Simulation summary

According to r2SCAN+rVV10, Cs6SI4 (R-3c) has a calculated band gap of 2.4 eV.
According to r2SCAN meta-GGA, Zr3Ti2In3 (P63/mcm) has a calculated band gap of 0.0 eV.
At the HSE06 hybrid DFT level, Na2SrUTe4 (I-4m2) shows a calculated band gap of 1.5 eV.
According to HSE06 hybrid DFT, PdGa2Br8 (C2/m) has a calculated band gap of 2.6 eV.
According to r2SCAN meta-GGA, RhPt2Cu (I4/mmm) has a calculated band gap of 0.0 eV.
According to HSE06 hybrid DFT, K2CdSnCl6 (R3) has a calculated band gap of 3.2 eV.
At the r2SCAN+rVV10 level, LiSrYSe3 (C2/m) shows a calculated band gap of 1.7 eV.
According to GW (G₀W₀@r2SCAN), Sr3Al3Ge2SbO14 (P321) has a calculated band gap of 6.6 eV.